Calculated properties

Formula & Symmetry & Case & Theory & Remark & Result \\
\hline
AlV$_{5}$ & C2/m & substitutional molybdenum on the vanadium site ($\mathrm{Mo_{V}}$) (site 1 of 3), substituted fraction x = 1/20 & DFT (r2SCAN) & - & lattice constant a 4.308 Å; lattice constant b 12.41 Å; lattice constant c 3.069 Å; mean distance from the doped site to its 8 nearest neighbours 2.605 Å; change in volume per atom 0.731 % \\
Zr$_{2}$Zn$_{2}$AgCu$_{3}$Se$_{8}$ & C2 & - & DFT-PBEsol & - & onset of strong absorption (10 per μm) 1.736 eV; reflectance at 589 nm 42.21 %; refractive index at 589 nm 4.213; extinction coefficient at 589 nm 1.409; refractive index at 193 nm 1.899; extinction coefficient at 193 nm 1.613 \\
ZnPt$_{3}$Ca$_{2}$ & R-3m & neutral oxygen interstitial ($\mathrm{O_{i}}$), 24-atom supercell & DFT (r2SCAN) & - & largest shift of a host atom 0.218 Å \\
Ni$_{3}$CoB$_{4}$ & Cm & - & DFT-PBEsol & - & volume 7.8 Å³/atom \\
NbScP & Pnma & - & PET-OMat-S (machine-learned potential) & - & formation energy -1.04 eV/atom \\
huntite Mg$_{3}$CaC$_{4}$O$_{12}$ & - & substitutional sulfur on the oxygen site ($\mathrm{S_{O}}$) (site 2 of 3), substituted fraction x = 1/24 & DFT (r2SCAN) & - & substitution energy 4.37 eV \\
AlGa$_{2}$InAs$_{4}$ & C2/m & neutral copper interstitial ($\mathrm{Cu_{i}}$), 32-atom host supercell, chemical potentials taken from the elemental phases & BEEF-vdW & doubtful: it includes the strain energy of another functional's geometry & formation energy 0.23 eV \\
PbTe$_{2}$ & Pnnm & - & DFT-PBEsol & - & theoretical band gap 0.21 eV \\